C16H21ClNRu [P-1]
functional: r2SCAN+rVV10
nitrogen electric field gradient (V<sub>zz</sub>): 2.60 ×10²¹ V/m²
η of the EFG at N: 0.78
N quadrupolar coupling constant C<sub>Q</sub> (absolute value): 1.28 MHz
highest nuclear quadrupole resonance frequency of nitrogen: 1.21 MHz
ruthenium electric field gradient (V<sub>zz</sub>): -13.0 ×10²¹ V/m²
η of the EFG at Ru: 0.93